Simulation summary

[r2SCAN meta-GGA] BaCdO2 (Pnma), (014) surface: surface energy = 0.88 J/m²